First-principles data

We ran DD-r2SCAN on a vacancy of P in zinc-blende InP [F-43m] (net spin 1 μB at charge +2 and 0 μB at charge +1) (remark: one charge is never the lowest (negative U); one vibration describes it poorly; such values missed their lab check) and found that its effective phonon energy (charge +2, along the +2/+1 configuration coordinate) is 6 meV, its Huang Rhys factor (charge +1, from the geometry of charge +2) is 66, its effective phonon energy (charge +1, along the +2/+1 configuration coordinate) is 10 meV and its emission width at 0 K (electron capture at charge +2) is 0.14 eV. When the gas-phase dissociative electron attachment e⁻ + SiF(OMe)3 → SiF(OMe)2⁻ + OCH3 is calculated with B2GP-PLYP-D3(BJ)//ωB97X-D3(BJ) (remark: not checked against measurements), the thermochemical threshold energy at 0 K is 3.73 eV. When a Ga atom (neighbours O at 1.82, 1.83 and 1.91 Å; nearest metal Ga at 3.07 Å; 1.82 Å from the defect) with the most spin in its sphere at an O vacancy (charge +1; the missing O was bonded to 1 Ga and 2 Zn; nearest metals Ga at 1.8 Å, Zn at 2.0 Å, Zn at 2.3 Å, Ga at 3.2 Å and Ga at 3.5 Å) in amorphous phase of In-Ga-Zn-O with 1:4:1 cation stoichiometry is calculated with DFT-r2SCAN (remark: a learned potential made the glass; this form is never the stable one in HSE06), the net s spin on the atom (in its PAW sphere) is 0.101 electrons, the net p spin on the atom (in its PAW sphere) is 0.103 electrons and the net d spin on the atom (in its PAW sphere) is 0.005 electrons. We ran HSE06 + Boltzmann transport with a constant mean free path on L21 Ni2CuSb (r2SCAN-optimized geometry) (remark: the same calculation in r2SCAN missed its lab check; the lattice has imaginary phonons at 295 K in one or more functionals) and found that its apparent carrier density from the size of the mean Hall coefficient at 295 K is 10.7 ×10²² cm⁻³ and its Hall mobility at 295 K per nm of mean free path is 0.760 cm²/(V s). When an O atom (bonded to 4 Zn at 1.94 to 1.99 Å) in amorphous phase of In-Ga-Zn-O with 1:3:6 cation stoichiometry (undefected host, quenched structure no. 2) is calculated with DFT-r2SCAN (remark: such values missed their lab check; a learned potential made the glass), the quadrupole coupling C_Q of ¹⁷O is 1.37 MHz and the field-gradient asymmetry η is 0.76. When Ti(C2H4)(CH3)Cl2(a) → Ti(CH3)Cl2(a) + C2H4(a) at the Al-terminated Al3Ti(110) surface is calculated with r2SCAN+rVV10//rev-vdW-DF2 (remark: the same calculation in rev-vdW-DF2 missed its lab check), the activation barrier from the adsorbed reactant is 0.65 eV. We ran rev-vdW-DF2 on Co(CO)3(NO) on Co/Si-terminated CoSi(100) with 6.8 preadsorbed Cl atoms/nm² (supercell area of 1.17 nm²) (remark: the surface itself rearranges; a bond is so stretched that an adsorbate may be little more than its pieces; the layer rearranges into a higher form than its reference, and a lower one may exist) and found that its net Bader charge on the adsorbate is -1.78 e, its work function change on adsorption is -0.38 eV and its highest harmonic wavenumber of the adsorbate is 2050 cm-1. We ran DD-r2SCAN on Hg(Al) in wurtzite aluminium nitride [P6_3mc, hexagonal] (minimum-energy configuration at every charge state) (remark: not checked against measurements) and found that its transition level above valence band (0/-1) is 1.73 eV, its pressure coefficient of the transition level's height above the valence band (0/-1) is 3 meV/GPa and its pressure coefficient of the transition level's depth below the conduction band (0/-1) is 41 meV/GPa. We ran PBEsol ΔSCF on r2SCAN+rVV10 geometries on a surface Si atom (bonded to Si and 4 Ti, and to Ta of the adsorbate; level with the adsorbate-free surface's top heavy atom; one of 2 alike) beside reacted Ta(NtBu)(NEt2)3 (split into C12H29N3Ta (on Si and Ti) and C4H10N (on Si and Ti)) on clean C54-TiSi2(001) (coverage 0.64 × 10¹⁴ cm⁻²) (remark: its lab check passed, but had no case like this; the thin slab distorts; the surface is metastable, as it has a lower form; other products may be lower) and found that its core-level Si 2p3/2 binding energy (from the Fermi level, calibrated to one measured line) is 98.82 eV and its core-level Si 2p3/2 binding-energy shift (relative to the substrate's own line) is -0.34 eV. We ran PBEsol on rescaled r2SCAN geometries on an added carbon atom in amorphous Ta36Si14N50 (avg. over cells, w/o ZPE) (remark: not checked against measurements; for H in metallic glasses such barriers are mostly above the measured ones; a learned potential made the glass) and found that its activation energy of permeation (per atom, from diamond) is 2.96 eV. When [In(C4H3O4)(OH)(H2O)4]⁺ dissolved in water (octahedral, singlet, ligand bound by 1 carboxyl O, protonated at carboxyl O; ligand, in any protonation state: maleate) is calculated with B3LYP-D4/C-PCM with no outer waters, the highest harmonic wavenumber is 3808 cm-1. When [CrF2(H2O)4]⁺ dissolved in water (octahedral structure, 2S + 1 = 4) is calculated with ωB97M-V/SMD//B3LYP-D4 with no outer waters, the HOMO energy is -10.930 eV, the LUMO energy (may be a diffuse state) is 0.231 eV, the continuum solvation energy is -341.8 kJ/mol and the dipole moment (about the center of mass) is 0.11 D. We ran r2SCAN molecular dynamics on the recoil ejection of OH from the surface of a-SiO2 surface at a free OH coverage of 1.4 per nm² (8.042 eV center-of-mass recoil of OH along the outward normal, with its O atom 0.11 Å below the highest atom and 1 O-Si bond to the substrate, cell area 1.45 nm², T = 0 K, one trajectory) (remark: a learned potential made the glass) and found that its magnetic moment within the OH's atomic spheres (at 5.78 fs) is 0.00 μB, its magnetic moment within the OH's atomic spheres (at 12.34 fs) is 0.00 μB, its magnetic moment within the OH's atomic spheres (at 20.22 fs) is 0.00 μB, its magnetic moment within the OH's atomic spheres (at 29.21 fs) is 0.46 μB, its magnetic moment within the OH's atomic spheres (at 44.21 fs) is 0.61 μB and its magnetic moment within the OH's atomic spheres (at 65.21 fs) is 0.65 μB. We ran PBE0-D3(BJ) on r2SCAN+rVV10 geometries on the reaction Hf-N + HF → Hf-F + H-N of one molecule with one Hf-N bond in Hf2Si2O5N2 glass (at one 2.12 Å bond picked for a low product, with the attacked Hf bonded to 3 N and 3 O, and the leaving N to 2 Si and 1 Hf at angles of 121° and 123° to the bond) (remark: a learned potential made the glass) and found that its calculated gap of the cell at Γ (before the molecule comes) is 4.85 eV. When the reaction Ni(CO)4* → Ni(CO)3* + CO* on Ni/Si-terminated NiSi(010) (axes b < a < c) is calculated with RPBE//rev-vdW-DF2 (remark: this method puts whole depositions too far uphill), the reaction energy (each species adsorbed separately) is -1.05 eV. When the intermediate in the aqueous cleavage of the Si-O bond of Si(OSiH3)(CH3)2-OSiH3 (a cluster model of a low-k organosilicate) by HF (3 further explicit waters, etchant at 1 mol/L, associative path; at this point: adduct) is calculated with B3LYP-D4/C-PCM, the Si-O distance (bond to the leaving group) is 1.713 Å, the Si-F distance (new bond) is 1.783 Å and the angle between the new bond and the bond to the leaving group is 87 degrees.